ωB97M-V/SMD//B3LYP-D4 with 12 explicit outer waters gives Ru(NH3)3(H2O)3³⁺ (aq) (octahedral coordination, spin doublet) a total IAO charge on the outer water molecules of 0.70 e. ωB97M-V/SMD//B3LYP-D4 with 12 explicit outer waters gives [Ta(HPO4)(OH)3(H2O)2](aq) (octahedral, singlet, ligand bound by 1 phosphoryl O, protonated at phosphoryl O; ligand, in any protonation state: phosphate) a total IAO charge on the outer water molecules of 0.20 e. ωB97M-V/SMD//B3LYP-D4 with 12 explicit outer waters gives [Co(C2H3O2)(H2O)5]+ (solvent: water) (octahedral, quartet, ligand bound by 1 carboxyl O; ligand, in any protonation state: acetate) a total IAO charge on the outer water molecules of 0.32 e. ωB97M-V/SMD//B3LYP-D4 with 12 explicit outer waters predicts that aqueous [TeF6]²⁻ (octahedral, singlet) has a total IAO charge on the outer water molecules of -0.45 e. ωB97M-V/SMD//B3LYP-D4 with 12 explicit outer waters gives [Pt(C2H4NO2)(H2O)2]+ (solvent: water) (square planar, singlet, ligand bound by 1 amine N and 1 carboxyl O; ligand, in any protonation state: glycinate) a total IAO charge on the outer water molecules of 0.28 e. ωB97M-V/SMD//B3LYP-D4 with 12 explicit outer waters gives Fe(NH3)5(H2O)³⁺ (aq) (octahedral coordination, spin doublet) a total IAO charge on the outer water molecules of 0.46 e. ωB97M-V/SMD//B3LYP-D4 with 12 explicit outer waters predicts that [Cd(C6H4O2)(H2O)3](aq) (square pyramidal, singlet, ligand bound by 2 phenolic O; ligand, in any protonation state: catecholate) has a total IAO charge on the outer water molecules of -0.05 e. ωB97M-V/SMD//B3LYP-D4 with 12 explicit outer waters gives the aqueous species Ga(C10H12N2O8)⁻ (octahedral, singlet, ligand bound by 2 amine N and 4 carboxyl O; ligand, in any protonation state: ethylenediaminetetraacetate) (remark: a structure keeps a stray imaginary mode) a total IAO charge on the outer water molecules of -0.47 e.